{"formula": "free-standing (111) slab of polar orthorhombic (Pca21) ZrO2 with 5 cation layers", "case": "c as the polar axis, negative surface decorated with H⁺ and positive surface with OH⁻, 1 of each per 1×2 cell of area 92 Å²", "xc": "r²SCAN+rVV10", "remark": "not checked against measurements; sensitive to the arrangement of H", "electron potential energy in vacuum outside the positive polar surface minus that outside the negative one [eV]": -0.74, "shift in bulk-based ionization potential from the bare-slab value (averaged over both surfaces) [eV]": -0.51}
{"formula": "a-Si3N4 (F: 4.3 nm⁻², NH: 4.3 nm⁻²)", "case": "reaction N-H* + HfCl4 → N-HfCl3* + HCl, surface cell area 1.16 nm², p = 10 Pa", "xc": "transition-state theory on HSE06-D3(BJ)//r²SCAN+rVV10", "remark": "not checked against measurements; its edge-sharing tetrahedra may be unusually reactive; one patch of a glass that a learned potential made; the slab has a lower form; with estimated vibrations", "Ea for desorption of the gaseous product (Arrhenius, 250 °C) [eV]": 0.34, "base-10 logarithm of the product desorption rate constant in s⁻¹ at 250 °C": 11.5}
{"formula": "Al3Sc", "sg": "Pm-3m, cubic", "case": "Si-on-Al substitution", "xc": "r²SCAN", "remark": "not checked against measurements", "ΔEf relative to the most stable Si site (Al-rich limit set by E_f = 0 for a native defect) [eV]": 0.00, "ΔEf relative to the most stable Si site (Sc-rich limit set by E_f = 0 for a native defect) [eV]": 0.00, "ΔEf relative to the most stable Si site (midpoint chemical potentials) [eV]": 0.00}
{"formula": "gas-phase dissociation Ru(MeCp)H⁻ → Ru(MeCp) + H⁻", "xc": "ωB97M-V//ωB97X-D3(BJ)", "remark": "not checked against measurements; a ground state's spin is unsure", "energy change on dissociation at 0 K [eV]": 2.96}
{"formula": "OH-terminated amorphous Al2O3 (7.2 OH nm⁻²)", "case": "reaction O-H* + WCl5 → O-WCl4* + HCl at a full inhibitor layer of aniline (bound by aniline + OH* → C6H6N* + H2O; 4.5 per nm²), less one molecule per cell,, surface cell area 1.11 nm², p = 10 Pa", "xc": "transition-state theory on r²SCAN+rVV10", "remark": "not checked against measurements; a surface atom is drawn up, over an unknown barrier; an unconfirmed saddle; one patch of a glass that a learned potential made; the slab has a lower form; with estimated vibrations", "log10 of the pre-exponential factor for the reaction from the adsorbed state in s⁻¹ at 400 °C": 12.4, "log10 k_fwd (k_fwd in s⁻¹, adsorbed reactant) at 400 °C": -1.7}
{"formula": "pristine Mo(110)", "case": "reaction C4H9S* → C4H8 + SH* at a full inhibitor layer of butanethiol (bound by BuSH → C4H9S* + ½ H2; 5.9 per nm²), 1.54 nm² supercell", "xc": "RPBE//r²SCAN+rVV10", "remark": "r2SCAN+rVV10 missed its lab check on layers' densities and losses; a higher saddle may lie on the way", "ΔE‡ [eV]": 1.70, "maximum activation energy from any minimum along the reaction path [eV]": 1.54}
{"formula": "α-cristobalite SiO2(101) with 4.9 single silanols per nm²", "case": "C atom (in a molecule with no bond to the surface; bonded to 2 O and C) of intact adsorbed EtCOOH, coverage 0.61 per nm²", "xc": "r²SCAN ΔSCF on r²SCAN+rVV10 geometries", "remark": "its lab check passed, but had no case like this", "C 1s core-electron binding energy (CEBE) from the adsorbate-free substrate's vacuum level on a scale anchored to one measured line [eV]": 294.88}
{"formula": "Si(CH3)3(ads) on Ir(111)", "xc": "optB88-vdW//rev-vdW-DF2", "remark": "the same calculation in rev-vdW-DF2 missed its lab check", "energy of formation from CH4(g), SiH4(g) and H2(g) [eV]": -0.79}
{"formula": "a-InGaZnO4 (cooling rate 270 K/ps)", "case": "nearest metal to an H on metal at interstitial H (charge -1)", "xc": "LAK on r²SCAN geometries", "remark": "such values missed their lab check; a learned potential made the glass; some sites aren't minima in HSE06; some sites include a lasting rearrangement of the glass; most sites probably have a lower form", "absolute ⁶⁷Zn C_Q (mean of 14 sites where that metal is Zn) [MHz]": 23.2, "lowest absolute value of C_Q(⁶⁷Zn) across 14 Zn-occupied sites [MHz]": 10.9, "maximum magnitude of the ⁶⁷Zn quadrupolar coupling constant C_Q over 14 sites where that atom is Zn [MHz]": 49.3, "variability (1 SD) in the magnitude of the ⁶⁷Zn QCC (C_Q) across 14 Zn-occupied sites [MHz]": 10.1, "size of the quadrupole coupling C_Q of ⁶⁷Zn (mean over the 9 sites where it's bonded to 3 O and 1 H) [MHz]": 20.2, "size of the quadrupole coupling C_Q of ⁶⁷Zn (mean over the 4 sites where it's bonded to 4 O and 1 H) [MHz]": 23.6}
{"formula": "polar orthorhombic (Pca21) HfO2 with Al on 3.12% of the cation sites, Gd on 3.12% of the cation sites and compensating vacancies on 1.56% of the O sites", "case": "stress-free, one quasi-random Hf30AlGdO63 cell", "xc": "r²SCAN+rVV10", "volumetric mass density [g/cc]": 10.181, "effective IR-active phonon frequency [cm^-1]": 304}
{"formula": "dissociation of adsorbed PH into adsorbed H and P on Si-terminated tetragonal MoSi2(112)", "xc": "harmonic transition-state theory on rev-vdW-DF2", "remark": "this method missed its lab check on barriers; the surface itself rearranges; the barrier may be too low, as DFT didn't follow the whole path", "lg(k_fwd/s⁻¹) at 200 °C": 11.7, "lg(k_fwd/s⁻¹) at 300 °C": 11.9, "lg(k_fwd/s⁻¹) at 400 °C": 12.0, "log10 kb (s⁻¹ per site, unit coverages) at 300 °C": 5.2}
{"formula": "gaseous Mg(thd)", "case": "name: (2,2,6,6-tetramethyl-3,5-heptanedionato)magnesium", "xc": "binary-encounter-Bethe (BEB) theory on Hartree-Fock orbitals with an ωB97M-V threshold", "remark": "not checked against measurements", "maximum of the total ionization cross section σ_ion(E) for electron collisions [Å²]": 31.1, "electron impact energy at maximum σ_ion [eV]": 76}
{"formula": "non-crystalline In–Ga–Zn oxide with [In]:[Ga]:[Zn] = 2:1:1", "case": "O atom (of a hydroxyl; neighbours Zn at 1.97 Å (which has 4 O), In at 2.23 Å (6 O), In at 2.30 Å (5 O); H at 0.987 Å; 0.99 Å from the defect) at interstitial H (charge -1; as a hydroxyl; nearest metals Zn at 2.5 Å, Ga at 2.8 Å, In at 2.8 Å, In at 3.0 Å and In at 3.0 Å)", "xc": "r²SCAN", "remark": "not checked against measurements; a learned potential made the glass; it may ionize in a larger cell; metals trap two of the electrons, and in HSE06 such forms are almost never as stable as charge +1; without the cell's charged background, about 0.2 eV higher per unit of positive charge; with the core hole its sign may differ", "initial-state O 1s core-level binding energy shift relative to the O average in the defect-free film [eV]": 0.22, "defect-induced initial-state shift in the O 1s binding energy of the same atom [eV]": 0.03}
{"formula": "Sr2Pt2Cd", "sg": "Immm, orthorhombic", "case": "r2SCAN-optimized geometry with lattice parameters a < b < c", "xc": "r²SCAN + Boltzmann transport with a constant mean free path", "remark": "this method missed its lab check", "apparent charge-carrier density from the modulus of the mean Hall constant at 295 K [×10²² cm⁻³]": 6.96, "μH/λ at 295 K (mean free path λ in nm) [cm² V⁻¹ s⁻¹]": 0.554}
{"formula": "MgO (B1) Σ17[1-10](223) STGB", "xc": "HSE06", "remark": "not checked against measurements", "W_sep (work of separation) [J/m^2]": 2.64}
{"formula": "reaction Ru(EtCp)* + O* → Ru* + cyclo[C(CH2CH3)CHCH(O)CHCH]* on Ru(10-11)", "xc": "RPBE//rev-vdW-DF2", "remark": "this method puts whole depositions too far uphill", "reaction energy with each species adsorbed separately [eV]": 1.75}
{"formula": "the gas-phase protolysis HfF4 + HI → HfF3I + HF", "xc": "ωB97X-D3(BJ)", "reaction entropy change ΔS at 298 K and a pressure of 1 bar [J/(mol K)]": 7.4, "ΔZPE of reaction [kJ/mol]": 6.9}
{"formula": "wurtzite GaN", "sg": "P63mc", "case": "Sc on Ga's site next to a vacancy of Ga, net spin 2 μB at charge +1 and 3 μB at charge 0", "xc": "DD-r²SCAN", "remark": "may be a broken-symmetry spin state; the spin is unsure; the pair isn't bound at some charges; such values missed their lab check", "photon energy of vertical emission on electron capture at charge +1, if radiative [eV]": 2.37, "vertical absorption energy for exciting an electron from the defect at charge 0 to the conduction band [eV]": 3.36, "vertical PL energy, valence band hole captured by the defect at q = 0 [eV]": 0.33, "vertical optical ionization energy, hole to the valence band, initial charge state +1 [eV]": 1.32}
{"formula": "aqueous [Ni(C3H4N2)(OH)(H2O)4]⁺", "case": "octahedral, triplet, ligand bound by 1 ring N, protonated at ring N; ligand, in any protonation state: imidazole", "xc": "B3LYP-D4/C-PCM with no outer waters", "highest harmonic vibrational frequency [cm^-1]": 3829}
{"formula": "the gas-phase ion-pair formation e⁻ + FeBr → Fe⁺ + Br⁻ + e⁻", "xc": "ωB97M-V//ωB97X-D3(BJ)", "remark": "not checked against measurements; a ground state's spin is unsure", "thermodynamic threshold (T = 0 K) [eV]": 7.49}
{"formula": "gas-phase ion-pair formation e⁻ + pyrazole → C3H3N2⁺ (SMILES C1=C[N]N=C1) + H⁻ + e⁻", "xc": "CCSD(T)//ωB97X-D3(BJ)", "remark": "not checked against measurements", "thermodynamic threshold (T = 0 K) [eV]": 13.47}
{"formula": "the third transition state in the aqueous cleavage of the Si-O bond of SiF3-OSi(OH)F2 (a cluster model of SiO2) by F⁻", "case": "3 further explicit waters, etchant at 1 mol/L, associative path; at this point: H transfer", "xc": "B3LYP-D4/C-PCM", "Si–O distance to the leaving group [Å]": 1.969, "magnitude of the imaginary wavenumber [cm^-1]": 500}
{"formula": "N dangling bond with three Ga back bonds close to the interface of Al2SiO5 on (0001) GaN", "case": "1.1 Å into the GaN from interface 2, the N face, (000-1), of GaN against Al2SiO5, total charge +1, reaction: among the atoms of N-H + H on an anion, a step that breaks N-H, Al-O, O-H, O-Al, Al-O and Al-O and forms N-H, Al-O, O-Al, Al-O, O-Al and O-H", "xc": "HSE06 + transition-state theory with a kT/h prefactor", "remark": "one path at one site in one model; a more direct path may be much lower; an end point may not be fully relaxed; more than one step, with one saddle converged; not checked against measurements", "log10 of the ZPE-corrected reverse rate constant in s⁻¹ at 125 °C": -17.1, "log10 of the ZPE-corrected reverse rate constant in s⁻¹ at 400 °C": -4.6}
{"formula": "GaEt3 adsorbed on hydroxylated wurtzite ZnO(0001), with 5.6 bridging OH per nm²", "case": "adsorbed without dissociation, 0.92/nm²", "xc": "r²SCAN+rVV10", "remark": "the slab has an unscreened polarization field; at best metastable, as a reacted form is lower in r2SCAN+rVV10; a bond of the surface opens", "shortest Ga(adsorbate)-O(surface) bond length [Å]": 1.95, "largest Δd(Ga-C) on adsorption [Å]": 0.048, "largest Δd(C-H) on adsorption [Å]": 0.014}
{"formula": "the reaction AlHCl2* → AlHCl* + Cl* on W(110)", "xc": "RPBE//rev-vdW-DF2", "reaction barrier measured from the adsorbed reactant [eV]": 0.03, "ETS relative to the gas-phase reactant [eV]": -2.11}
{"formula": "pseudomorphic In0.5Ga0.5As on InP(001)", "case": "Ga atom (bonded to 4 As at 2.49 Å; 8.1 Å into the In0.5Ga0.5As from the interface) in a stack", "xc": "PBEsol ΔSCF on HSE06 geometries", "remark": "atoms' shifts narrowly missed their lab check; one small model of the interface; the alloy is an ordered stand-in", "ΔBE(Ga 2p) vs. the In0.5Ga0.5As interior mean [eV]": 0.01, "initial-state component of the gallium 2p chemical shift from the mean peak position inside the In0.5Ga0.5As [eV]": 0.01, "screening contribution to the Ga 2p binding energy shift relative to the average in the In0.5Ga0.5As interior [eV]": 0.00}
{"formula": "bimolecular gas-phase insertion step SiH2 + IrCl(CO)3 → Ir(SiH2Cl)(CO)3", "xc": "ωB97M-V//ωB97X-D3(BJ)", "remark": "this method missed its lab check on transition metals' reaction enthalpies", "ΔH_rxn at 298 K [kJ/mol]": -282.6, "molar Gibbs energy change on reaction at 100 °C and a pressure of 1 bar [kJ/mol]": -227.8, "molar Gibbs energy change on reaction at 200 °C and a pressure of 1 bar [kJ/mol]": -212.5, "molar Gibbs energy change on reaction at 300 °C and a pressure of 1 bar [kJ/mol]": -197.2, "molar Gibbs energy change on reaction at 400 °C and a pressure of 1 bar [kJ/mol]": -181.9}
{"formula": "Ir3Ge7-type Mo3Sb7", "case": "DFT-r2SCAN optimised crystal structure", "xc": "HSE06 + Boltzmann transport with a constant mean free path", "remark": "not checked against measurements", "relative resistivity change in a transverse magnetic field (orbital effect, averaged over three axes, B times mean free path of 100 T nm) [%]": 1.9, "relative resistivity change in a transverse magnetic field (orbital effect, averaged over three axes, B times mean free path of 1000 T nm) [%]": 49, "orbital Δρ/ρ (B ∥ I, three-axis average, Bℓ = 100 T nm) [%]": 1.2, "orbital Δρ/ρ (B ∥ I, three-axis average, Bℓ = 1000 T nm) [%]": 22}
{"formula": "gas-phase dissociative ionization e⁻ + tBu-dad → (CH3)3CNCHCNC(CH3)3⁺ + H + 2 e⁻", "case": "parent molecule: 1,4-di-tert-butyl-1,4-diazabutadiene", "xc": "B2GP-PLYP-D3(BJ)//ωB97X-D3(BJ)", "remark": "this method's mean absolute error is over its lab check's limit", "thermodynamic threshold (T = 0 K) [eV]": 9.43}
{"formula": "m-HfO2", "case": "O self-interstitial, charge -1, spin 1/2, about C1 symmetry, nucleus: O with 1 O at 2.03 Å and 3 Hf at 2.08 to 2.20 Å, 2.03 Å from the atom with the most spin", "xc": "DD-PBE0 on HSE06 geometries", "remark": "this charge is never the stable one", "¹⁷O isotropic hyperfine coupling constant [MHz]": -50.3, "A_dip(¹⁷O) (A∥ = A_iso + 2A_dip) [MHz]": -63.8, "e²qQ/h for ¹⁷O [MHz]": -3.99, "net unpaired spin inside the atomic Voronoi polyhedron [electrons]": 0.376}
{"formula": "H-covered Si(001)-2×1, strained by +3.0% in its plane", "case": "reaction Sn (second layer) + Si (top layer) → Sn (top layer) + Si (second layer) (direct exchange between the top two layers; the two bonded atoms swap places directly, with no adatom or vacancy to help), 2.51 nm² cell", "xc": "HSE06-D3(BJ)//r²SCAN+rVV10", "remark": "not checked against measurements", "E_act [eV]": 3.14, "reverse barrier height Eb,rev [eV]": 2.97, "ΔE‡_overall, largest rise from any state to a subsequent one [eV]": 3.24}
{"formula": "anatase TiO2 with 2 Sc for Ti and 1 W for Ti in 8 formula units", "case": "lowest arrangement found, stress-free, space group Cm, the ideal anatase cell's axes a ≤ b", "xc": "LDA", "remark": "not checked against measurements; functionals disagree on whether it's polar; the cell is polar, so this may be a frozen ferroelectric's response; includes local shifts around the defects", "point-charge polarization with formal ionic charges [μC/cm2]": 2.8}